Calculated properties

Crystal & System & Functional & Remark & Lowest single-hop barrier (charge +1, the proton moves to another O) [eV] \\
\hline
H_i in a melt-quenched a-InGaZnO$_4$ model, dT/dt = -3 K/ps during the quench & mean over 5 sites with 1 In + 2 Zn around the hydroxyl's O & DFT-HSE06 & a learned potential made the glass; not checked against measurements & 0.71 \\